First-principles data

Task: estimate the PBEsol result for tetragonal AuAgBeSiS₄ (#82) (remark: doubtful).
Answer: directionally averaged hole effective mass (harmonic mean) 0.902 m0

Task: estimate the HSE06 result for tetragonal InRh₂Fe (#123) (under 9 GPa pressure).
Answer: total magnetic moment per atom 1.28 Bohr magnetons per atom

Task: estimate the TASK result for tetragonal AuKSe₂ (#127).
Answer: computed bandgap energy 1.31 eV

Q: What does r²SCAN give for hexagonal AgZrCd (#194)?
A: The density is 8.784 g/cc, the mean nearest-neighbor separation is 2.830 Å, the length of lattice vector a is 4.848 Å, the lattice constant c is 5.786 Å and the ⟨dNN⟩ (Cd site, 11-fold coordination) is 3.008 Å.